Computed values

Ge1 Hf2 O6 [I4₁/a] was studied in r2SCAN, where its calculated smallest direct gap equals 5.07 eV.